Computed values

Crystal	Space group	Case	Theory	Remark	Result
NbMoS4	P-6m2	-	LDA	-	volume 17.6 Å³/atom
Co3Ni5Si3Ge	Pm, monoclinic	-	GFN1-xTB (tight binding)	-	volume 11.4 Å³/atom
Na3BiCr2O6	C2/m	-	r²SCAN	-	magnetic moment 0.50 μB/atom
spinel LiV2O4	-	Fd-3m symmetry before optimization	r²SCAN	doubtful: it includes the strain energy of another functional's geometry	energy relative to the P21/m structure -77.61 meV/atom